Calculated properties

crystal & space group & case & method & remark & volume per atom [Å3/atom] \\
\hline
copper tin oxide (CuSnO2) & P4mm & - & DFT (LDA) & doubtful: it relaxed to a cell whose proportions differ from the given one's by over 8% & 14 \\
TaNi3GeSi3 & Pm & -0.75% biaxial strain parallel to (001) & PET-OMat-S (machine-learned potential) & - & 14 \\